Computed values

SiGe (space group P63mc), -3% biaxial strain in the (11-20) plane / Tersoff (force field) / frequency of the lowest Γ-point optical mode (negative values denote imaginary frequencies) 69.85 cm⁻¹
B2 MgSc (space group Pm-3m), +1% uniaxial strain along [110] / LDA / frequency of the lowest Γ-point optical mode (negative values denote imaginary frequencies) 273.6 cm⁻¹